Computed values

## gaseous Zn(OAc), name: (acetato)zinc
ωB97X-D3(BJ) results
Hirshfeld charge on the Zn atom: 0.37 e
Hirshfeld charge on the acetato ligand: -0.37 e
Hirshfeld spin population on the Zn atom: 0.87
Hirshfeld spin population on the acetato ligand: 0.13

## amorphous InGaZnO4 of low density (5.53 g/cm³), Zn atom (bonded to 4 O; to 5 O without the defect; 3.46 Å from the defect) at interstitial H (charge -1; as H on metal; nearest metals In at 1.8 Å, In at 2.3 Å, Ga at 3.2 Å, Zn at 3.5 Å and Ga at 3.5 Å)
r2SCAN results
remark: such values missed their lab check; a learned potential made the glass; usually not the lowest form at this charge
quadrupole coupling C_Q of ⁶⁷Zn: -15.1 MHz
field-gradient asymmetry η: 0.65